Simulation summary

CoNiSi$_{4}$ (P4/mmm, #123) by GGA-PBEsol → formation enthalpy -0.56 eV atom⁻¹
Ba$_{2}$SrO$_{3}$ (Immm, #71) by r²SCAN → formation enthalpy -2.81 eV atom⁻¹
SmPaO4 (P4/mmm) by HSE → formation enthalpy -3.84 eV atom⁻¹
TiMoSi4 (P4/mmm) by GGA-PBEsol → formation enthalpy -0.55 eV atom⁻¹
LiVO3 (R-3) by r²SCAN+rVV10 → formation enthalpy -2.56 eV atom⁻¹
LiCuF$_{4}$ (I4/mcm, #140) by r²SCAN → formation enthalpy -2.10 eV atom⁻¹
Ir2WO6 (P-31m) by r²SCAN+U → formation enthalpy -1.29 eV atom⁻¹
Cs$_{2}$LaGaTe$_{4}$ (C2/m, #12) by r²SCAN → formation enthalpy -1.24 eV atom⁻¹
SrHf$_{2}$N$_{3}$ (P$\bar{3}$m1, #164) by r²SCAN → formation enthalpy -1.74 eV atom⁻¹
Al$_{2}$Si$_{2}$O$_{7}$ (P$\bar{1}$, #2) by r²SCAN → formation enthalpy -3.12 eV atom⁻¹; vs measured: Al2Si2O7 (metakaolinite): formation enthalpy -3341 kJ/mol (298 K)
Sr3Ru2Sb4O18 (P-31m) by r²SCAN → formation enthalpy -1.94 eV atom⁻¹
ordered Zr$_{0.5}$Ti$_{0.5}$ (Amm2, #38) by r²SCAN → formation enthalpy 0.04 eV atom⁻¹
Na$_{2}$Ca$_{2}$N (P$\bar{3}$m1, #164) by r²SCAN+rVV10 → formation enthalpy -0.55 eV atom⁻¹
Pt2TiO6 (Pnnm) by r²SCAN+U → formation enthalpy -1.57 eV atom⁻¹
TiCoB (Pnma, #62) by r²SCAN → formation enthalpy -0.62 eV atom⁻¹
CuScO3 (Pnma) by r²SCAN+U → formation enthalpy -2.19 eV atom⁻¹